Crystal & Space group & Case & Method & Remark & Result \\
\hline
amorphous In-Ga-Zn oxide (In:Ga:Zn = 3:2:1) & - & O atom (bonded to 2 In and 1 Ga; 3.06 Å from the defect) at interstitial H (charge -1; as H on metal; nearest metals In at 1.8 Å, Ga at 2.4 Å, Ga at 2.9 Å, In at 2.9 Å and Zn at 3.0 Å) & LAK on r2SCAN geometries & such values missed their lab check; a learned potential made the glass; usually not the lowest form at this charge & ¹⁷O QCC (C_Q) 4.40 MHz \\
Hf1 O4 Zr1 & #7 & Al_Hf-Ta_Hf associate, polar orthorhombic phase, Hf and Zr in alternate (001) planes, charge -1, spin 1/2, about C1 symmetry, nucleus: Zr with 7 O at 2.08 to 2.29 Å, 3.39 Å from the atom with the most spin & DD-PBE0 on HSE06 geometries & hardly checked against measurements for such a metal; the isotropic part is numerically unsure by about 3 MHz; the isotropic part lacks core polarization & ⁹¹Zr isotropic hyperfine coupling constant -6.17 MHz \\
oxygen-deficient ferroelectric o-phase Hf0.5Zr0.5O2 (Pca2_1), uncompensated, O-site vacancy fraction 1.56% & - & +2% biaxial strain relative to the polar phase's (001) plane, lowest-energy orientation for this phase, one Hf16Zr16O63 SQS cell & r2SCAN+rVV10 & - & effective CN of Hf 6.6; average length of bonds to Hf 2.141 Å; effective CN of Zr 6.4; average length of bonds to Zr 2.152 Å; effective CN of O 3.4; average length of bonds to O 2.146 Å \\
unpassivated (110) face of rutile-structured GeO2 & - & ordered monolayer of the phosphonic acid C8H19O3P (R-PO(OH)2 → RPO3H* + H*, R = octyl, H* on a surface anion), 4.2 molecules per square nanometre, with 3 in the computational cell & r2SCAN+rVV10 on rev-vdW-DF2 geometries & this kind of calculation missed its lab check; sensitive to the slab's thickness; such changes were mostly too negative; not every molecule is bonded to the surface; a proton has passed between the heads, so the equation gives their average form & work function change upon coating (vacuum level shift, no band bending) -2.46 eV \\
amorphous multicomponent oxide with In, Ga and Zn cations in a mole ratio of 3:1:1 & - & O atom (bonded to 3 In and 1 Zn at 2.02 to 2.26 Å), defect-free, melt-quenched sample 7 & r2SCAN with semicore states & such values missed their lab check; a learned potential made the glass & ¹⁷O QCC (C_Q) 2.15 MHz \\
O_i near the HfO2/SiO2/Si0.75Ge0.25(001) interface (Si0.75Ge0.25 strained to Si) & - & a-SiO2, 0.9 Å from interface 1 = upper Si0.75Ge0.25(001) surface in contact with SiO2, 2-fold Si-bonded in the 0 state, 2-fold in the -2 state & r²SCAN & one site in one model; one charge is only metastable; its rebonding leaves an atom further out short of a bond; the defect moves or rebonds away from this site; not converged with the cell's size; its depth differs with its charge; the same calculation in HSE06 missed its lab check & 0/-2 CTL relative to the Si0.75Ge0.25 VBM -0.64 eV; -1/-2 CTL relative to the Si0.75Ge0.25 VBM -1.72 eV \\
cubic Mo3 Si1 & #223 & vacancy-mediated Re diffusion, substituting for Mo, as a complex with a vacant Mo site & RPBE on r2SCAN geometries & not checked against measurements; activation energies built on it missed their lab check & barrier to long-range 3D migration 2.83 eV; energy of the highest solute–vacancy exchange transition state above the lowest-energy solute–vacancy pair 2.81 eV \\
Co & Fm-3m & N-O pair (interstitial N and interstitial O), 108-site supercell, 2.54 Å apart, sharing 2 host neighbours, N beside 6 Co, O beside 6 Co & r²SCAN & not checked against measurements; r2SCAN overstates cobalt's moment & E_bind (> 0 attractive, < 0 repulsive) 0.165 eV \\
gas-phase dissociative electron attachment e⁻ + SiCl3(hmds) → SiCl2(hmds)⁻ + Cl & - & hmds: bis(trimethylsilyl)amido & B2GP-PLYP-D3(BJ)//ωB97X-D3(BJ) & not checked against measurements & thermochemical reaction threshold ΔE(0 K) 2.33 eV \\
Mo1 S2 & - & primary S recoil, 2H, bonded to 3 Mo, 150 atoms at 0 K, r2SCAN+rVV10 lattice, kick [-1 0.24 0.76 0.03], 38° off bond, 0.9 Å impact parameter with the S atom 3.0 Å ahead & r2SCAN molecular dynamics & - & maximum excursion d_max of the primary knock-on atom (PKA) following a recoil of 6.91 eV 1.18 Å; maximum excursion d_max of the primary knock-on atom (PKA) following a recoil of 9.95 eV 2.12 Å; maximum excursion d_max of the primary knock-on atom (PKA) following a recoil of 11.9 eV 2.76 Å; maximum excursion d_max of the primary knock-on atom (PKA) following a recoil of 14.3 eV 3.20 Å; maximum excursion d_max of the primary knock-on atom (PKA) following a recoil of 17.2 eV 3.60 Å; maximum excursion d_max of the primary knock-on atom (PKA) following a recoil of 18.8 eV 5.63 Å \\
zinc blende Al0.75Sc0.25N with C on 2.08% of the anion sites and O on 2.08% of the anion sites & - & no applied stress, one SQS realization with cell contents Al36Sc12CN46O & LDA & not checked against measurements & ΔE vs. wurtzite (B4) 104.0 meV per formula unit \\
cleavage of the indium-nitrogen (In-N) bond of the InN model cluster In(OH)2(H2O)-NHIn(OH)2(H2O) by H2O2 in water, the O-O bond of H2O2 remaining whole & - & 1 M etchant, 3 more waters treated explicitly, bond from the metal to the incoming group forms first & PBE0-D3(BJ)/SMD//B3LYP-D4 & this method missed its lab check; the change with temperature is unreliable; the metal has fewer neighbors than in many solids, so may react far more easily than its film; the metal may hold too few waters; ωB97M-V's barriers on metals are below measured ones; forms with a further bridge, which can be much lower, were left out & common logarithm of the transition-state theory (TST) rate per bond per second in 1 molar etchant at 80 °C 4.3 \\
wurtzite-structure ZnO(10-10) fluorinated with 11.9 F/nm² & - & etch step HF(g) → F (on 3 Zn) + H (on 1 O), with the surface's O-Zn parted (HF splitting its H-F bond, starting over Zn and O), 1.34 nm² slab model & RPBE//r2SCAN+rVV10 & not checked against measurements; a higher saddle may lie on the way; a lower path may exist; the saddle covers only a later part of the step; the surface is metastable, as it has a lower form & kinetic barrier from the starting point of the reaction pathway 0.09 eV; E(TS) − E(separated reactants) -0.32 eV; overall barrier height (largest energy of any state relative to any preceding state) 0.29 eV \\
low quartz (SiO2) & - & C_O-C_Si associate, most stable geometry for each charge state & r²SCAN & depends on the cell's size; not checked against measurements & shift per unit pressure of the (+1/0) defect level measured from the valence band edge, ET − EV 84 meV/GPa; d[EC − ε(+1/0)]/dP 9 meV/GPa \\
β-Ga2O3 & C2/m & Ca on Ga's site next to Si on Ga's site, charge 0, at a 6-fold site of Ga and a 4-fold site of Ga, C1 symmetry, local vibrational mode: the 4th highest of 4, mostly of atoms other than the defect's Si & r²SCAN & may lie within the host's longitudinal optical band & mode kinetic energy fraction on O at 1.66 Å from the defect Si atom (higher value of 2 such neighbors) 0.40; fraction of the mode's kinetic energy on one O atom 1.65 Å from the defect Si atom 0.22; mode kinetic energy fraction on O at 1.66 Å from the defect Si atom (lower value of 2 such neighbors) 0.15; KE(defect Si)/KE(mode) 0.07; fraction of the mode's kinetic energy on one O atom 1.61 Å from the defect Si atom 0.04 \\
one CH4 molecule on free-standing monolayer h-BN with a triangular 16-atom hole (ten B and six N) whose 12 rim atoms are replaced by O & - & inequivalent top and bottom sides of the relaxed defect, top assigned to one of them by convention & rev-vdW-DF2 on r2SCAN+rVV10 geometries & r2SCAN+rVV10 missed its lab check on the few such cases measured & adsorption energy E_ads (upper-face physisorbed state, negative if bound) -0.110 eV \\
gaseous AsHBr2 & - & name: dibromoarsine & binary-encounter-Bethe (BEB) theory on G0W0 levels//ωB97X-D3(BJ) & not checked against measurements & σ_ion (total, electron impact, 12 eV) 0.814 Å²; σ_ion (total, electron impact, 15 eV) 3.08 Å²; σ_ion (total, electron impact, 20 eV) 6.48 Å²; σ_ion (total, electron impact, 30 eV) 10.5 Å²; σ_ion (total, electron impact, 50 eV) 13.0 Å²; σ_ion (total, electron impact, 70 eV) 13.0 Å² \\
tetragonal Si2 W1 & #139 & freestanding 4.09-nm-thick (110)-oriented thin film, 18-layer slab & PBEsol on rescaled r2SCAN geometries & not checked against measurements & per-atom excess energy E_exc vs. bulk (0 K) 0.105 eV per atom; excess energy normalized by the nominal surface area at 0 K 2.56 J/m² \\
hexagonal Pd2 Si1 & #189 & vacancy-mediated Al diffusion, substituting for Pd, as a complex with a vacant Pd site & optB86b-vdW on r2SCAN geometries & the same calculation in r2SCAN missed its lab check & Ea for diffusion at constant cv 1.00 eV \\
amorphous ternary oxide containing indium and zinc in a mole ratio of 2 to 1 & - & O atom (of a hydroxyl; neighbours Zn at 2.11 Å (which has 4 O), In at 2.35 Å (6 O), In at 2.44 Å (6 O); H at 0.972 Å; 0.97 Å from the defect) at interstitial H (charge +1; as a hydroxyl; nearest metals Zn at 2.4 Å, In at 2.8 Å, In at 2.8 Å, In at 2.9 Å and In at 3.2 Å), broadening = 1 eV, energy calibrated to expt. ZnO peak & LAK with a full core hole on r2SCAN geometries & such values missed their lab check; a learned potential made the glass & onset energy of the oxygen K-edge NEXAFS spectrum at the 0.25 Mb level 533.16 eV; center of gravity of the O K-edge absorption from 528 to 548 eV 538.83 eV; O K-edge XAS peak position (1st of 3 peaks) 535.5 eV; O K-edge NEXAFS peak energy (2nd peak out of 3) 539.0 eV; position of the 3rd of 3 oxygen K-edge X-ray absorption peaks 540.7 eV \\
H at an interstitial site in amorphous In-Si-Zn oxide (In:Si:Zn = 3:1:2 at. ratio) & - & sample #6, 145 atoms & r²SCAN & a learned potential made the glass; not checked against measurements & ⟨E⟩ over all O sites minus E of the most stable configuration found, charge state +1 0.79 eV; std. dev. of E over all O sites, charge state +1 0.38 eV \\
NbSi2 & P6222 & Ta on Si's site, rich limits set by the pure elements or spontaneous vacancies, ignoring other compounds & r²SCAN & not checked against measurements & heat of solution of bulk tantalum at the Nb-rich limit 1.18 eV; heat of solution of bulk tantalum at the Si-rich limit 1.98 eV \\
trigonal N1 Ta2 & #162 & B_i center, another low-energy configuration, substitutional B on the N sublattice with the ejected N left off-lattice, B with 6 Ta and 1 N neighbors and 0.13 Å from the closest N site of the perfect crystal & RPBE on rescaled r2SCAN geometries & not checked against measurements; the lowest interstitial has a host atom off its site, which may take a high barrier to reach & ΔE vs. r2SCAN ground-state site (B coordinated by 6 Ta, off-site host N), excl. ZPE 0.07 eV \\
silicon oxidation by aqueous H2O2 in the cluster approximation (Si-Si bond of SiF3-SiH2OH) & - & reactants plus 3 explicit H2O, etchant conc. 1 M, multistep oxidative route & ωB97M-V/SMD//B3LYP-D4 & this method missed its lab check & Eel(product complex) − Eel(separated reactants) -642.6 kJ mol⁻¹ \\
beta-Si3N4 & #176 & Si_N-H_i associate, on N bonded to 3 Si at 1.74 Å on average, magnetization 1 μB per cell at charge -1 and 0 μB per cell at charge -2, not the lowest-energy form at charge -1 & HSE06 & one charge is never the lowest (negative U); the pair isn't bound at some charges; such energies were too low in their lab check & vertical transition energy for radiative electron capture, initial charge state -1 0.98 eV; vertical absorption energy for exciting an electron from the defect at charge -2 to the conduction band 3.46 eV; classical (Franck-Condon) emission energy for radiative hole capture at charge -2 2.31 eV; Franck-Condon photoionization energy for hole release from charge -1 4.78 eV \\
an O vacancy with added F near the interface of orthorhombic Hf0.5Zr0.5O2(100) on amorphous SiO2 & - & 1.9 Å into the amorphous SiO2 from interface 1 & HISS & one site in one model; not checked against measurements & binding energy of F relative to a free F atom (positive if bound), charge state +1 before and after binding 6.40 eV; binding energy of F relative to a free F atom (positive if bound), charge state 0 before and after binding 3.08 eV; binding energy (positive if bound) relative to a free F atom (Fermi level at mid-gap of orthorhombic Hf0.5Zr0.5O2) 5.02 eV; binding energy (positive if bound) relative to a free F atom (Fermi level at the CBM of orthorhombic Hf0.5Zr0.5O2) 6.65 eV \\
N diffusion along the (10-13)[1-210] symmetric tilt grain boundary in hcp Ru & - & - & RPBE & the same calculation in r2SCAN missed its lab check & Q along [1-210] (formation + migration) 1.24 eV; Q along [30-3-2] (formation + migration) 2.04 eV; change in diffusion activation energy from bulk to boundary (direction of lowest activation energy) 0.36 eV; difference between grain-boundary and bulk activation energies plus segregation energy (lowest-barrier direction) -0.89 eV \\
wurtzite-type GaN with magnesium substituted on 25% and molybdenum on 8.33% of the cation sites & - & no applied stress, one SQS realization with cell contents Ga32Mg12Mo4N48 & r2SCAN+rVV10 & - & Bader charge of Ga (average) 1.65 e \\
cubic Mg1 Se4 Zn3 & #215 & Re_Zn center, atomically ordered alloy & DD-RSH-CAM & - & lowest charge state that is stable 0.00 e \\
reaction TaCp2(NH)* → TaCp2* + NH* on N-terminated ε-TaN(10-11) & - & - & harmonic transition-state theory on rev-vdW-DF2 & this method missed its lab check on barriers & log10 of the forward rate coefficient in s⁻¹ at 200 °C 4.2; log10 of the forward rate coefficient in s⁻¹ at 300 °C 5.7; log10 of the forward rate coefficient in s⁻¹ at 400 °C 6.9; log10(k_rev/s⁻¹) at 300 °C, per site at unit coverages 1.8 \\
polar orthorhombic (Pca21) Hf0.5Zr0.5O2 with Sc on 6.25% of the cation sites and W on 3.12% of the cation sites & - & cell relaxed to zero stress, single Zr15Hf14Sc2WO64 SQS, all units switched together via the tetragonal structure & r²SCAN & not checked against measurements & polarisation switching barrier 54.8 meV per formula unit; energy offset of the reversed-polarization state from the starting state, without dopant migration -0.7 meV per formula unit; Ps = ΔP/2 along the c axis 51.3 μC/cm2 \\
a-InGaZnO4 (6.9 OH/nm²) & - & band of the Hf-Cl stretch of Cl bonded to Hf (one mode per cell) at the reacting site after the step O-H* + O-HfCl3* → (O)2HfCl2* + HCl (earlier: HfCl4 binds at O-H and loses Cl as HCl), A_cell = 1.2 nm² & rev-vdW-DF2 & one small patch, and a learned potential made the glass; the product may have lower forms & d_avg of the bonds involved in the stretching mode 2.377 Å \\